formula  space group  method  remark  direction-averaged hole mass m_h (harmonic mean) [m_e]
LiScPb2O6  R3  TASK  doubtful  2.960
Ag2ZnAl2S5  Cm  DFT-PBEsol  -  0.696